Formula & Space group & Theory & Result & observed \\
\hline
Sr₂HfO₄ & P4₂/ncm & DFT-r2SCAN & modulus of rigidity 64 GPa; modulus of elasticity 165 GPa & - \\
Ga7Al24WN32 & P1 & DFT-r2SCAN & compression modulus 206 GPa & - \\
cadmium diarsenide & Pna2₁ & DFT-HSE06 & calculated min. direct gap 1.65 eV & - \\
Ag2InGaTe2Se2 & C2 & HSE06+D3 & atomic volume 28 Å³/atom & - \\
Cu₄GeS₄ & P2₁/c & DFT-HSE06 & calculated band gap 1.7 eV & - \\
Ca₃La₂Ag₃InF₁₈ & P3 & PBE0 & calculated band gap 5.3 eV & - \\
Y₃Ni₂Zn₉ & Immm & DFT-r2SCAN & net magnetic moment μ 0.0 μB/atom & - \\
As₂Se₂S & Pnma & DFT-HSE06 & calculated min. direct gap 1.19 eV & - \\
Ca2Sn & Pnma & DFT-HSE06 & calculated min. direct gap 0.39 eV; calculated SOC-corrected band gap 0.37 eV & band gap 0.9 eV (298 K), band gap 0.9 eV (PbCl2 type) \\
SrAgP (10-12) & P6₃/mmc & DFT-r2SCAN & CH₄ adsorption energy ΔE_ads in the molecular state from r2SCAN -0.17 eV & - \\
Ag₂HgSiSe₄ & I-42m & DFT-HSE06 & calculated min. direct gap 1.00 eV; calculated SOC-corrected band gap 0.92 eV & - \\
MoSi2-type Hf₂Cu (001) & I4/mmm & BEEF-vdW, on RPBE's structures & OH adsorption energy (BEEF-vdW) -1.53 eV; Cl adsorption energy (BEEF-vdW) -2.07 eV; BEEF-vdW adsorption energy difference E_ads(Cl) − E_ads(OH) -0.54 eV & - \\